According to PBEsol ΔSCF on r2SCAN+rVV10 geometries, a Hf atom (in Br2Hf; bonded to 2 Br, and to 3 O of the surface) of the adsorbed product of the step O-H* + O-HfBr3* → (O)2HfBr2* + HBr (earlier: HfBr4 binds at O-H and loses Br as HBr) on HfO2(-111) (monoclinic, hydroxylated, 2.3 terminal OH nm⁻² + 2.3 bridging OH nm⁻²) (coverage 0.76 per nm²) (remark: its lab check passed, but had no case like this; its calibration, in a metal, may not carry over; the product may have lower forms; less sure for a transition metal in a compound) has an EB(Hf 4f7/2) (adsorbate-free surface E_vac = 0, calibrated to one experimental line) of 20.89 eV.